First-principles data

crystal  symmetry  case  functional  remark  result
MoSeTe  P-3m1  -  HSE06@PBE  -  theoretical smallest direct gap 1.769 eV
La2Si3N4O3(100)  P-421m  film 11.7 angstroms in thickness  vdW-DF-cx  doubtful: it includes the strain energy of another functional's geometry  surface energy 2.53 J/m2